* cubic TiMo3 (Fm-3m), (110) face, 4.4-Å-thick slab: r²SCAN specific surface energy 2.72 J/m2
* orthorhombic RuCoNi (Pmm2), (010) face, 5.3-Å-thick slab: r²SCAN (remark: doubtful: it includes the strain energy of another functional's geometry) specific surface energy 2.77 J/m2
* tetragonal ZnO (I4cm), (110) face, 4.5-Å-thick slab: rigid-ion Morse (force field) specific surface energy 1.02 J/m2
* hexagonal Mg3Y3Ir2Au (P-62m), (10-10) face, 12.7-Å-thick slab: r2SCAN+SOC (remark: doubtful: it includes the strain energy of another functional's geometry) specific surface energy 1.27 J/m2
* LaRu2AlO6 (Pmn21), (110) surface, 8.9 Å film: GGA-PBEsol specific surface energy 1.23 J/m2
* tetragonal HfPdCu (I4mm), (110) face, 9.5-Å-thick slab: HSE (remark: doubtful: it includes the strain energy of another functional's geometry) specific surface energy 1.68 J/m2
* MnPd3Ga2 (P4/mmm), (110) surface, 8.9 Å film: GGA-PBEsol specific surface energy 1.13 J/m2
* cubic LiCu2Si (Fm-3m), (110) face, 8.0-Å-thick slab: PBEsol+D3(BJ) (remark: doubtful: it includes the strain energy of another functional's geometry) specific surface energy 1.96 J/m2
* Al5PAsSb3 (Imm2), (010) surface, 4.2 Å film: LDA (remark: doubtful: it includes the strain energy of another functional's geometry) specific surface energy 0.66 J/m2
* orthorhombic PtBi2 (Pnnm), (010) face, 10.2-Å-thick slab: SevenNet-l3i5 (machine-learned potential) specific surface energy 0.47 J/m2
* tetragonal GdCoSi3 (I4mm), (100) face, 4.0-Å-thick slab: HSE (remark: doubtful: it includes the strain energy of another functional's geometry) specific surface energy 1.33 J/m2
* cubic MgPtAs (F-43m), (110) face, 10.7-Å-thick slab: vdW-DF3-opt2 (remark: doubtful: it includes the strain energy of another functional's geometry) specific surface energy 1.01 J/m2
* tetragonal Ti2Ru3Ni2Al3 (P4mm), (110) face, 6.4-Å-thick slab: GGA-PBEsol specific surface energy 2.31 J/m2
* tetragonal Al5PSb4 (I-4), (100) face, 19.0-Å-thick slab: HSE (remark: doubtful: it includes the strain energy of another functional's geometry) specific surface energy 1.11 J/m2
* HfVO4 (P2/c), (010) surface, 5.1 Å film: LDA+SOC (remark: doubtful: it includes the strain energy of another functional's geometry) specific surface energy 1.06 J/m2
* tetragonal SrZrPt2 (P4/mmm), (110) face, 4.8-Å-thick slab: HISS (remark: doubtful: it includes the strain energy of another functional's geometry) specific surface energy 0.91 J/m2